{"formula": "alpha-Al2O3", "sg": "R-3c", "case": "Mg on Al's site next to interstitial Cu, in its lowest form at each charge", "xc": "r²SCAN", "remark": "the supercell may bias an open shell's anisotropy; not checked against measurements", "slope of the formation energy with tensile biaxial strain in the (001) plane (charge +1, Fermi level at the valence band top) [meV/%]": -103, "slope of the formation energy with tensile strain under uniaxial stress along [100] (charge +1, Fermi level at the valence band top, minimum over orientations) [meV/%]": -55, "slope of the formation energy with tensile strain under uniaxial stress along [100] (charge +1, Fermi level at the valence band top, maximum over orientations) [meV/%]": -7}
{"formula": "monoclinic hafnium(IV) oxide", "sg": "P21/c, No. 14", "case": "C(O)-In(Hf) pair, in its lowest form at each charge", "xc": "r²SCAN", "remark": "the supercell may bias an open shell's anisotropy; not checked against measurements", "slope of the formation energy with tensile biaxial strain in the (001) plane (charge 0) [meV/%]": -103, "slope of the formation energy with tensile strain under uniaxial stress along [100] (charge 0) [meV/%]": -77}
{"formula": "alpha-quartz silicon(IV) oxide", "sg": "P3221, No. 154", "case": "V(Si)-H(i) pair, in its lowest form at each charge", "xc": "HSE06", "remark": "the supercell may bias an open shell's anisotropy; depends on the cell's size; not checked against measurements", "slope of the formation energy with tensile biaxial strain in the (001) plane (charge 0) [meV/%]": -43, "slope of the formation energy with tensile strain under uniaxial stress along [100] (charge 0, minimum over orientations) [meV/%]": -73, "slope of the formation energy with tensile strain under uniaxial stress along [100] (charge 0, maximum over orientations) [meV/%]": 60}